Crystal; Symmetry; Case; Theory; Elastic Debye temperature [K]; experimental value
rhombohedral KScTe2; R-3m, No. 166; -; DFT-PBEsol; 220.6; -
orthorhombic Na2LiF3; Immm, No. 71; -; PET-MAD-S 1.6+D3(BJ) (machine-learned potential); 538.4; -
trigonal AlIrAgCu; P3m1, No. 156; -; DFT-PBEsol; 341.7; -
wurtzite ZnO; -; -; DFT-PBEsol; 393.6; Debye temperature = 400 K (wurtzite, 300 K)
NbRuPtIr; P4mm; -; DFT-PBEsol; 366.9; -
tetragonal CsNaF2; P4/mmm, No. 123; -; DFT-PBEsol; 230.9; -
NiAs-type TiAs; P63/mmc; -; DFT-PBEsol; 439.8; -
In3P2Sb; Imm2; -; PET-OMat-S (machine-learned potential); 247.8; -
tetragonal HfZrN2; P4/mmm, No. 123; -; DFT-r2SCAN; 570.8; -
rhombohedral MgPbSe2; R-3m, No. 166; -; DFT-PBEsol; 246.0; -
rhombohedral InGaPAs; R3m, No. 160; -; DFT (LDA); 316.7; -
cubic Ru2GeSi; Fm-3m, No. 225; -; DFT-PBEsol; 456.0; -
tetragonal TiSiC2; P-4m2, No. 115; -; DFT-PBE; 630.1; -
CaLi; Pm-3m; -; DFT-r2SCAN; 276.3; -
hexagonal SiGe; P-6m2, No. 187; -; DFT-PBEsol; 449.6; -
Si2GeSn; Fmm2; -; DFT-PBEsol; 319.6; -
cubic K4HBr3; Pm-3m, No. 221; -; DFT-PBE; 182.7; -
BeHgZnTe3; P3m1; -; DFT-PBE; 195.7; -
B2 ScCd; Pm-3m, No. 221; -; DFT (LDA); 295.9; -
orthorhombic VW2MoC4; Pmm2, No. 25; -; DFT-r2SCAN; 678.6; -
cubic Au; Fm-3m, No. 225; -; DFT-r2SCAN; 129.3; Debye temperature = 165 K (fcc, 0 K, calorimetric)
cubic CsNa3Cl4; Pm-3m, No. 221; -; DFT (LDA); 224.2; -
bct Sn; I4/mmm, No. 139; -; DFT-PBEsol; 109.6; Sn (phase not stated): Debye temperature = 195 K (calorimetric, low temperature)
Al; I4/mmm; -; DFT-PBEsol; 448.5; Al (Fm-3m): Debye temperature = 426 K (calorimetric)
ScS; P63/mmc; -; DFT-r2SCAN; 548.7; -
trigonal InGaN2; P3m1, No. 156; -; DFT-PBEsol; 460.6; -
K2MgI4; I4/mmm; -; DFT-PBEsol; 120.1; -
hexagonal Tl; P63/mmc, No. 194; pressurized to 1 GPa; DFT-PBEsol; 83.73; Tl (P63/mmc) at ambient pressure: Debye temperature = 78.5 K (calorimetric, low-temperature limit)
PdMg; P4/mmm; -; DFT-PBEsol; 327.2; -
trigonal ScAgS2; P3m1, No. 156; -; DFT-PBEsol; 271.4; -
tetragonal TaAs2; I4/mmm, No. 139; -; DFT-PBEsol; 373.5; -
trigonal PdAuSnSb; P3m1, No. 156; -; DFT-PBEsol; 203.9; -